Computed values

RPBE at r2SCAN's lattice run on alpha-Al2O3 [R-3c], Zn on Al's site next to interstitial H, charge 0, C1 symmetry, local vibrational mode: the 3rd highest of 3, a bend or wag of H across its bond to O finished: harmonic frequency = 1003 1/cm
transition-state theory on r2SCAN+rVV10 run on hydrogenated amorphous silicon nitride (SiN:H) with 20% H (modelled as Si44N62H26), one HF molecule, at one cell's bottleneck, in a ring of 9 Si and 9 N atoms, centred 1.58 Å from the nearest atom of the undisturbed glass, closest contact H to N 1.40 Å (remark: not checked against measurements; the glass is a bond-switching model; for the intact gas, which may also react with the glass; uncertain by an order of magnitude or more; a real film may be far more permeable) finished: common logarithm of that cell's permeation coefficient in mol/(m s Pa) for a dilute gas at 200 °C = -14.5, common logarithm of that cell's permeation coefficient in mol/(m s Pa) for a dilute gas at 400 °C = -14.8
rev-vdW-DF2 run on O at the Se site of monolayer GeSe in its puckered, phosphorene-type phase (free-standing) (remark: a lower bound, as the guest's own compounds aren't counted; not checked against measurements) finished: E_form of the neutral defect, Ge-rich, O reference: O₂ gas = -1.77 eV, E_form of the neutral defect, Se-rich, O reference: O₂ gas = -1.47 eV
transition-state theory on HSE06-D3(BJ)//r2SCAN+rVV10 run on NH₂/NH-terminated amorphous Si₃N₄ (4.3 NH₂/nm², 4.3 NH/nm²), reaction N-H* + Ru(tmm)(CO)3 → N-Ru(CO)3(tmm·H)* (Ru(tmm)(CO)3 = tricarbonyl(trimethylenemethane)ruthenium) at a full inhibitor layer of benzotriazole (bound by benzotriazole + NH2* → C6H4N3* + NH3; 3.4 per nm²), less one molecule per cell,, 1.16 nm² supercell, gas pressure 10 Pa (remark: not checked against measurements; from a constrained structure, not a true saddle; its edge-sharing tetrahedra may be unusually reactive; one patch of a glass that a learned potential made; the product can fall back, so it assumes a further step that takes 1 s; the slab has a lower form; the true top may be higher; with estimated vibrations) finished: log10 of the site-normalized net reaction rate in s⁻¹ at 150 °C, with competing channels neglected = -19.6, log10 of the site-normalized net reaction rate in s⁻¹ at 250 °C, with competing channels neglected = -18.4, log10 of the site-normalized net reaction rate in s⁻¹ at 350 °C, with competing channels neglected = -17.6